DFT results

## BeLa3AlS7 (space group P6_3, #173), Ge_Al center, site fraction 1/4
mBEEF results
net spin moment of the cell: 1.001 μB
largest spin moment on one atom: 0.245 μB

## RaGaAs (space group P3m1, #156)
DFT-r2SCAN results
formation energy: -0.76 eV per atom